formula  system  functional  formation energy [eV atom⁻¹]
SnBi2CdS6  two-dimensional structure  PET-MAD-S 1.6 (machine-learned potential)  -0.3